DFT results

tetragonal tungsten disilicide, (110) face, film 4.5 angstroms in thickness by LDA -> N(E) within ~0.2 eV of EF 0.707 states/eV per atom